Simulation summary

crystal; space group; system; method; remark; result; expt.
Ti₆Al₂O; P-3m1; -; GGA-PBEsol; -; volume 14.7 Å³ per atom; -
TaAu₂Ga; Cmmm; -; HSE06 hybrid DFT; -; calculated band gap 0.00 eV; -
YAgGe; P63mc; -; r2SCAN meta-GGA; -; energy of formation -0.69 eV per atom; -
SrAl2Te4; I422; -2.25% biaxial strain in the (001) plane, other dimensions held; HSE06 hybrid DFT; -; calculated band gap 2.17 eV; -
Hf₂RhAu₃; P4mm; -0.5% uniaxial strain along [110]; SevenNet-0 (machine-learned potential); -; volume 18.1 Å³ per atom; -
Ga₄P₃Sb; Amm2; -; r2SCAN meta-GGA; -; volume 22.3 Å³ per atom; -
CsLiMnTe₂; I-4m2; -1.6% biaxial strain in the (001) plane; GGA-PBEsol; not the ground state; lowest optical phonon at the zone centre (negative if imaginary) 54.80 cm⁻¹; -
orthorhombic barium titanium oxide; -; +3.38% shear strain between [100] and [001]; HSE06 hybrid DFT; -; calculated smallest direct gap 4.317 eV; unstrained BaTiO3 (tetragonal, P4mm): smallest direct gap = 3.13 eV (single crystal, 298 K, from k^2 extrapolation, optical absorption edge)
InNiSn; P4/nmm; -; r2SCAN meta-GGA; -; "resistivity from phonons at 300 K (in the basal plane) 14.72 μΩ cm; resistivity from phonons at 300 K (along c) 19.62 μΩ cm; electron-phonon coupling constant λ 0.357; electrons' mean free path at 300 K 9.774 nm"; -
MgMn₂Se₂Te; Imm2; on the lattice of MgZn2Se2Te; r2SCAN+rVV10; -; net moment 1.67 μB per atom; -
Zn₇STe₆; R-3m; -; r2SCAN meta-GGA; -; volume 22.4 Å³ per atom; -
BeZnGe₂Sb₃P; P1; -; evGW0@r2SCAN; -; calculated smallest direct gap 1.097 eV; -